Within HSE06 ΔSCF on r²SCAN+rVV10 geometries, an F atom (in ClFH; bonded to Cl) of reacted ClF3 (split into ClF (on H) and 2 × F (on Ge)) on dimerized Ge(100) (2×1) with a monolayer of H, one on each dimer atom (coverage = 0.78/nm2) (remark: other products may be lower; less sure, as electrons probably drifted into a level that the hole pulls down) is found to have a F 1s BE (vs. E_vac of the adsorbate-free surface, one-point calibration to experiment) of 686.76 eV. Within PBE0-D3(BJ)/SMD//B3LYP-D4, H₂SO₅ oxidation of the Ge–Ge linkage of Ge(GeH₃)₂(OH)-GeH₃ (a molecular model of germanium) in water (one-step oxidation by 1 molar preassociated etchant with 3 added explicit waters) (remark: this method missed its lab check; the change with temperature is unreliable; B3LYP-D4 and ωB97M-V disagree, so the saddle may be misplaced; ωB97M-V's barriers for Ge and SiGe are far above those from measured etch rates) is found to have a log10 of the per-bond transition state theory rate in s⁻¹ at 80 °C with 1 M preformed etchant complex of -1.1 and a log10 of the per-bond transition state theory rate in s⁻¹ at 130 °C with 1 M preformed etchant complex of -0.6. Within PBEsol, perovskite SrZrO3 with 1 Sc for Zr and 1 interstitial H in 8 formula units (lowest arrangement found, stress-free, space group P1, pseudocubic axes a ≤ b ≤ c) (remark: not checked against measurements) is found to have a lattice parameter a of 4.078 Å, a b-axis lattice constant of 4.096 Å, a unit-cell dimension c of 4.100 Å, a V_f.u. of 68.47 Å3, a mean octahedron–anion–octahedron bond angle of 154.6 ° and a largest deviation of α, β or γ from 90° of 0.7 °. a 3-atom Co cluster on α-cristobalite SiO2(101) with 4.9 NH2 per nm² (unreacted with the surface) was studied in rev-vdW-DF2 (remark: the same calculation in r2SCAN+rVV10 missed its lab check; may include a change of the surface itself; the surface is metastable, as it has a lower form; the flat form isn't level), where its energy of the heaped or upright form relative to the flat-lying form equals 0.11 eV. an extra Y atom in amorphous Ti47N33O20 (relaxed from the largest voids, mean over sites) was studied in RPBE on r²SCAN geometries (remark: not checked against measurements; a learned potential made the glass), where its formation energy in the Y-rich limit (bulk Y reference) equals -0.87 eV. Within HSE06 on r²SCAN geometries, an O atom (bonded to 1 In and 3 Ga; 2.69 Å from the defect) at interstitial H (charge -1; as a hydroxyl; nearest metals Ga at 2.5 Å, Ga at 2.5 Å, Ga at 2.5 Å, Ga at 2.6 Å and In at 2.8 Å) in amorphous indium gallium oxide with an atomic In:Ga ratio of 1:2 (remark: such values missed their lab check; a learned potential made the glass; metals trap two of the electrons, and in HSE06 such forms are almost never as stable as charge +1; includes a lasting rearrangement of the glass) is found to have a ¹⁷O C_Q of 2.15 MHz. Within PBEsol on r²SCAN geometries, a Ge interstitial defect in iridium dioxide [P4₂/mnm, #136] (remark: not checked against measurements; it pushes an atom of Ir off its site) is found to have a Ge defect formation energy (reference: elemental bulk Ge) of 3.44 eV. gaseous CCl2BrI (name: bromodichloroiodomethane) was studied in G0W0@ωB97X-D3(BJ)//ωB97X-D3(BJ), where its negative of the energy of occupied level 1 relative to vacuum, counted from the highest, degenerate levels grouped equals 10.1 eV, its negative of the energy of occupied level 2 relative to vacuum, counted from the highest, degenerate levels grouped equals 11.1 eV, its negative of the energy of occupied level 3 relative to vacuum, counted from the highest, degenerate levels grouped equals 11.6 eV, its negative of the energy of occupied level 4 relative to vacuum, counted from the highest, degenerate levels grouped equals 12.0 eV, its negative of the energy of occupied level 5 relative to vacuum, counted from the highest, degenerate levels grouped equals 12.8 eV and its negative of the energy of occupied level 6 relative to vacuum, counted from the highest, degenerate levels grouped equals 15.4 eV. An O atom (bonded to 4 Zn; 2.45 Å from the defect) at interstitial H (charge -1; as a hydroxyl; nearest metals Zn at 2.3 Å, Zn at 2.3 Å, Ga at 2.4 Å, Zn at 2.4 Å and Zn at 2.6 Å) in amorphous gallium zinc oxide with an atomic Ga:Zn ratio of 1:5 was studied in r2SCAN (remark: such values missed their lab check; a learned potential made the glass; it may ionize in a larger cell; metals trap two of the electrons, and in HSE06 such forms are almost never as stable as charge +1), where its ¹⁷O C_Q equals -1.86 MHz and its quadrupole asymmetry parameter η equals 0.84. the gas-phase protolysis AlH(CH3)2 + CH3CH2OH → Al(CH3CH2O)(CH3)2 + H2 was studied in ωB97M-V//ωB97X-D3(BJ) (remark: this method missed its lab check on activation energies), where its singlet TS enthalpy relative to isolated reactants (T = 298 K) equals -36.2 kJ mol⁻¹. Within r2SCAN, an O atom (bonded to 1 Ga and 2 Zn; 2.66 Å from the defect) at an O vacancy holding one H (charge -1; as H on metal; the missing O was bonded to 1 In, 1 Ga and 1 Zn; nearest metals Zn at 1.7 Å, In at 1.9 Å, Ga at 2.3 Å, Ga at 2.6 Å and Ga at 3.1 Å) in am-InGaZnO₄ (remark: not checked against measurements; a learned potential made the glass; it may ionize in a larger cell; metals trap two of the electrons, and in HSE06 such forms are almost never as stable as charge +1; without the cell's charged background, about 0.2 eV higher per unit of positive charge; with the core hole its sign may differ) is found to have an initial-state O 1s core-level shift (CLS) from the mean O binding energy in the defect-free film of -0.19 eV and a defect-induced initial-state shift in the O 1s binding energy of the same atom of 0.01 eV. Within PBEsol on r²SCAN geometries, La on Si's site (3.0 Å into the amorphous SiO2 from the electrode's outer plane; nearest its centre are La at 0.0 Å, O at 2.2 Å and O at 2.4 Å) in a stack of W(110)/a-SiO₂/W(110) (+1.8 O/nm²) (remark: atoms' shifts narrowly missed their lab check; one small model of the interface; the stack has a lower, rebuilt form; includes a wider rearrangement of the stack; atoms move off their sites) is found to have a defect-induced initial-state O 1s core-level shift for one atom 2.9 Å from the defect center of 0.69 eV, a defect-induced initial-state W 4f core-level shift for one atom 3.3 Å from the defect center of -0.31 eV, a defect-induced initial-state O 1s core-level shift for one atom 3.3 Å from the defect center of 0.57 eV, a defect-induced initial-state Si 2p core-level shift for one atom 3.4 Å from the defect center of 0.50 eV, a defect-induced initial-state Si 2p binding-energy shift for one atom 3.5 Å from the defect center (lower-valued of 2 site types at that distance) of -0.67 eV and an initial-state ΔBE(Si 2p) due to the defect (single atom, higher ΔBE of 2 site types 3.5 Å from defect center) of 0.16 eV. trisilylamine (TSA) on the bare titanium (0001) surface (coverage 0.84 per nm², reacted: split into Si3NH3 (on Ti) and 6 × H (on Ti), 6 Si-H bonds opened) was studied in rev-vdW-DF2 (remark: the same calculation in r2SCAN+rVV10 missed its lab check; the program warned about an electronic state), where its adsorption energy with surface reaction, referenced to the gas-phase molecule (exothermic negative) equals -9.76 eV. The reaction Ti* + 4 F* + 2 NH3(g) → Ti vacancy + TiF4(NH3)2(g) at a top Ti atom (originally bonded to 4 O and 2 F) on anatase TiO₂(101) fluorinated to 10.3 F per nm² (1.16 nm² slab cell) was studied in rev-vdW-DF2//r²SCAN+rVV10 (remark: not checked against measurements), where its net reaction energy per atom removed equals 1.55 eV. the transition state of the gas-phase protolysis Co(CH2CHCH2)(CO)3 + CH3CH(CH3)OH → Co(CH3CH(CH3)O)(CO)3 + CH3CHCH2 (singlet path) was studied in ωB97X-D3(BJ), where its distance between the H and C atoms of the bond being made equals 1.39 Å and its Mayer bond order of the forming H-C bond equals 0.55. gaseous HfH4 (name: hafnium tetrahydride) was studied in G0W0@ωB97X-D3(BJ)//ωB97X-D3(BJ) (remark: not checked against measurements), where its negative of the energy of occupied level 1 relative to vacuum, counted from the highest, degenerate levels grouped equals 11.2 eV and its negative of the energy of occupied level 2 relative to vacuum, counted from the highest, degenerate levels grouped equals 12.7 eV. Within r²SCAN+rVV10//rev-vdW-DF2, CHOH adsorbed on Ru(0001) precovered with 1.3 cod per nm² (1.59 nm² cell, cod: 1,5-cyclooctadiene) (remark: the same calculation in rev-vdW-DF2 missed its lab check on clean surfaces; an adsorbed state may be short-lived) is found to have a formation energy E_f with respect to gaseous CH₄, H₂O and H₂ of 1.42 eV. Within r2SCAN, interstitial Cl in TiB2 [P6/mmm] (under 1 bar each of HCl and H2, if no compound forms) (remark: not checked against measurements) is found to have a log10 of the chlorine solubility (atoms per host atom) at 100 °C of -181.9, a log10 of the chlorine solubility (atoms per host atom) at 400 °C of -103.4 and a log10 of the chlorine solubility (atoms per host atom) at 800 °C of -66.9. Within PBEsol, Cr on Zn's site in wurtzite ZnO [P63mc] (charge +1, 3 unpaired electrons) (remark: the force constants are rough; sensitive to a small gap between the defect's levels) is found to have a radial force constant k_r between Cr and each of its 2 nearest O neighbours of 12.0 eV/Å² and a radial force constant per pair for the 3rd to 4th shortest Cr–O distances of 8.9 eV/Å². Within DD-PBE0 on HSE06 geometries, a defect pair of a H interstitial defect and P-site Te in zinc-blende gallium(III) phosphide [F4̄3m, #216] (charge +1, spin 1/2, about Cs symmetry, nucleus: P with 4 Ga at 2.36 to 2.37 Å, 2.36 Å from the atom with the most spin, mean of 2 alike) (remark: this charge is never the stable one) is found to have a spin density integrated over the atom's Voronoi cell of 0.039 electrons. the CH₃I–ScSi(010) adsorption system (scandium/silicon surface termination, Miller indices in the c < a < b setting) was studied in RPBE//rev-vdW-DF2 (remark: the same calculation in rev-vdW-DF2 missed its lab check), where its E_ads (negative if bound) equals -0.37 eV and its formation energy E_f with respect to gaseous CH₄, HI and H₂ equals 0.37 eV. Within HSE06 on r²SCAN geometries, a Zn atom (bonded to 4 O; 3.87 Å from the defect) at an O vacancy (charge 0; the missing O was bonded to 2 Ga and 1 Zn; nearest metals Ga at 1.5 Å, Ga at 1.7 Å, Zn at 2.5 Å, Ga at 3.5 Å and Ga at 3.8 Å) in amorphous gallium zinc oxide with an atomic Ga:Zn ratio of 1:1 (remark: such values missed their lab check; a learned potential made the glass) is found to have a ⁶⁷Zn quadrupole coupling C_Q (eQV_zz/h) of 26.3 MHz. Within PBEsol, the band of the Mo-N stretch of N bonded to Mo and Si (mixed with the Si-N stretch of N bonded to Mo and Si; twist of NH2 bonded to two Si; one mode per cell) at the reacting site before the step N-MoF5* + NH3 → N-MoF4(NH2)* + HF (earlier: MoF6 binds at N-H and loses F as HF; one surface proton had also moved) on β-Si3N4(0001) with 6.0 NH2 and 6.0 NH per nm² (1.5 nm² cell) is found to have an average length of the stretching bonds of 1.784 Å. Within rev-vdW-DF2, SiCl₄/Si-terminated TaSi₂(101̄2) with an Ta precoverage of 17.7 nm⁻² (slab cell with a surface area of 1.53 nm²) (remark: the surface itself rearranges; an adsorbed state may be short-lived; it may split as it lands; the layer has a lower arrangement that the search missed) is found to have a q_ads (Bader) of -0.33 e, an adsorption-induced work function change of -0.35 eV and a highest harmonic vibrational frequency of the adsorbate of 571 cm-1. gaseous TaF5(NMe3) (name: pentafluoro(trimethylamine)tantalum) was studied in binary-encounter-Bethe (BEB) theory on G0W0 levels//ωB97X-D3(BJ) (remark: not checked against measurements), where its Maxwellian EII rate coefficient at kT_e = 2 eV equals 9.8e-17 m³/s, its Maxwellian EII rate coefficient at kT_e = 3 eV equals 1.4e-15 m³/s, its Maxwellian EII rate coefficient at kT_e = 5 eV equals 1.4e-14 m³/s and its Maxwellian EII rate coefficient at kT_e = 10 eV equals 9.8e-14 m³/s. Within HSE06 on r²SCAN+rVV10 geometries, tetragonal (P42/nmc) ZrO2 (clamped to the polar phase's (011) plane at -3% biaxial strain, in its own lowest orientation) (remark: not checked against measurements) is found to have a highest occupied level relative to that of the polar Pca2_1 film, aligned at the anions of -0.23 eV and a CBM relative to the polar Pca21 film's CBM, anion-aligned of -0.12 eV. NaCl [Fm-3m] (in shear on (111) along [11-2], other stresses relaxed) was studied in r2SCAN (remark: on a k-mesh that may miss the band edges; past the first instability in r2SCAN), where its calculated band-gap energy under 28% shear deformation equals 5.19 eV, its calculated band-gap energy under 31.5% shear deformation equals 5.08 eV, its calculated band-gap energy under 35% shear deformation equals 4.96 eV, its calculated band-gap energy under 38.5% shear deformation equals 4.86 eV, its calculated band-gap energy under 42% shear deformation equals 4.76 eV and its calculated band-gap energy under 45.5% shear deformation equals 4.67 eV. Within r2SCAN, a defect pair of an O interstitial and In-site Ti in bixbyite indium sesquioxide (charge +2, C1 symmetry, local vibrational mode: the only one found about its light atoms, mainly a stretch of O-O) (remark: further local modes may be missing) is found to have a mode kinetic energy fraction on the defect O of 0.50, a modal KE fraction (O neighbor, 1.34 Å from defect O) of 0.48 and a vibration angle of the defect's O atom from a ⟨110⟩ direction of 9 °. Within PBEsol, a free-standing 2.11 nm diameter [100] nanowire of CoAl [Pm-3m] (88 atoms per repeat, as Al44Co44) (remark: another spin state competes) is found to have a largest local magnetic moment on any atom of 1.41 μB, a minimum atomic magnetic moment m_min (negative when opposite to the largest moment) of -0.04 μB and a net magnetic moment per 88-atom cell (sum of atomic moments) of 9.74 μB. Within LAK on r²SCAN geometries, an O atom (bonded to 4 Zn; 3.53 Å from the defect) at an O vacancy (charge 0; the missing O was bonded to 4 Zn; nearest metals Zn at 1.7 Å, Zn at 1.7 Å, Zn at 1.8 Å, Zn at 2.4 Å and Zn at 3.2 Å) in amorphous In-Zn oxide (In:Zn = 1:5) (remark: such values missed their lab check; a learned potential made the glass) is found to have a ¹⁷O C_Q of -3.08 MHz. An O atom (of a hydroxyl; neighbours Ga at 1.90 Å (which has 4 O), Ga at 2.01 Å (5 O); H at 1.001 Å; 1.0 Å from the defect) at interstitial H (charge -1; as a hydroxyl; nearest metals Ga at 2.3 Å, Ga at 2.4 Å, Ga at 2.6 Å, Zn at 2.7 Å and Ga at 3.1 Å) in amorphous gallium zinc oxide with an atomic Ga:Zn ratio of 5:1 was studied in r2SCAN (remark: not checked against measurements; a learned potential made the glass; metals trap two of the electrons; without the cell's charged background, about 0.2 eV higher per unit of positive charge; with the core hole its sign may differ), where its initial-state O 1s core-level shift (CLS) from the mean O binding energy in the defect-free film equals 0.30 eV and its defect-induced initial-state shift in the O 1s binding energy of the same atom equals 0.25 eV. gaseous MoCp2Br2 (name: dibromobis(cyclopentadienyl)molybdenum) was studied in binary-encounter-Bethe (BEB) theory on G0W0 levels//ωB97X-D3(BJ) (remark: not checked against measurements), where its total EI cross section (8 eV) equals 0.308 Å², its total EI cross section (10 eV) equals 2.12 Å², its total EI cross section (12 eV) equals 5.57 Å², its total EI cross section (15 eV) equals 10.9 Å², its total EI cross section (20 eV) equals 19.5 Å² and its total EI cross section (30 eV) equals 31.0 Å².